We ran a collision-limit estimate on r²SCAN-D4//PBE0-D3(BJ) on the gas-phase reaction Cr(CO)5(PF3) → Cr(CO)4(PF3) + CO (remark: not checked against measurements) and found that its upper-bound log10 k(p→∞) at 200 °C, with k in s⁻¹ is -3.5, its upper-bound log10 k(p→∞) at 300 °C, with k in s⁻¹ is 0.2 and its upper-bound log10 k(p→∞) at 400 °C, with k in s⁻¹ is 2.8.
When the reaction HfCp(NMe2)3 → Hf(C5H5)(NMe2)2* + NMe2* (HfCp(NMe2)3 = (cyclopentadienyl)tris(dimethylamido)hafnium) at a full inhibitor layer of ethanol (bound by EtOH → C2H5O* + ½ H2; 6.7 per nm²) on clean (110) facet of W (1.48 nm² slab cell, gas phase at 10 Pa) is calculated with transition-state theory on optB88-vdW//r²SCAN+rVV10 (remark: not checked against measurements; from a constrained structure, not a true saddle; the final products' energy is unknown; the inhibitors move aside, over an unknown barrier; with estimated vibrations), the common logarithm of the net per-site reaction rate in s⁻¹ at 150 °C, competition from other reactions ignored is -59.9, the common logarithm of the net per-site reaction rate in s⁻¹ at 250 °C, competition from other reactions ignored is -49.8 and the common logarithm of the net per-site reaction rate in s⁻¹ at 350 °C, competition from other reactions ignored is -43.0.
We ran ωB97M-V/SMD//B3LYP-D4 on the first transition state (TS1) for breaking the Si-N bond of the Si3N4 model cluster Si(NH2)F2-N(SiH3)2 with OH⁻(aq) (3 further explicit waters, etchant at 1 mol/L, associative path; at this point: Si-O forms and H transfer) and found that its Si-N WBO (bond to leaving group) is 0.76, its IAO-derived charge of the silicon center is 1.92 e, its IAO charge on the leaving N is -1.34 e and its Si-O Wiberg bond order (forming bond) is 0.14.
We ran r²SCAN+rVV10 on SiH3(NMe2) adsorbed on fluorinated monoclinic HfO2(-111), with 18.3 F per nm² (molecularly adsorbed at 0.76 per nm²) (remark: not checked against measurements; the surface is metastable, as it has a lower form; a bond of the surface opens) and found that its adsorption energy, defined as E(adsorbate/surface) − E(surface) − E(free adsorbate) is -0.87 eV.
We ran transition-state theory on optB88-vdW//r²SCAN+rVV10 on the reaction [C2H5O]* + HfCl4 → Cl* + [C2H5O]HfCl3 at a full inhibitor layer of ethanol (bound by EtOH + OH* → C2H5O* + H2O; 4.1 per nm²) on a-TiO2 with a surface OH coverage of 4.1 per nm² (1.46 nm² slab cell, gas phase at 10 Pa) (remark: not checked against measurements; a higher saddle may lie on the way; no saddle was found; one patch of a glass that a learned potential made; the products lie above the transition state; with estimated vibrations) and found that its base-10 logarithm of the reactive sticking coefficient, 250 °C is 0.0.
When a Ga atom (bonded to 4 O; 3.85 Å from the defect) at an O vacancy (charge 0; the missing O was bonded to 3 In and 1 Zn; nearest metals In at 1.8 Å, In at 2.0 Å, Zn at 2.1 Å, In at 2.6 Å and Ga at 3.3 Å) in amorphous 2:1:1 indium-gallium-zinc oxide is calculated with HSE06 on r²SCAN geometries (remark: such values missed their lab check; a learned potential made the glass), the gallium-71 quadrupolar coupling C_Q is -14.7 MHz.
When the reaction SnH4(g) → SnH3* + H* (dissociative adsorption) at the two atoms of one dimer (bare Ge and bare Ge) on 2×1-reconstructed Si(001), otherwise H-terminated (2.36 nm² supercell) is calculated with r²SCAN+rVV10, the ZPE contribution to the surface reaction barrier E_a, referenced to the adsorbed reactant is -0.01 eV, the zero-point vibrational energy (ZPVE) correction to the TS energy, relative to the separated reactants is 0.02 eV, the zero-point energy correction to the adsorption energy before reaction is 0.04 eV and the zero-point correction to ΔE_rxn, from the separated reactants to the product is 0.06 eV.
When the gas-phase dissociative ionization e⁻ + HMe-amd → CH3NHCNCH3⁺ + CH3 + 2 e⁻ (parent molecule: N,N'-dimethylacetamidine) is calculated with ωB97M-V//ωB97X-D3(BJ), the thermochemical threshold at 0 K is 9.47 eV.